Computed values

When Ba3ZrTi2O9 in Pmm2 (at 6 GPa) is calculated with r²SCAN (remark: doubtful), the hole effective mass mh* harmonically averaged over directions is 1.300 m_0.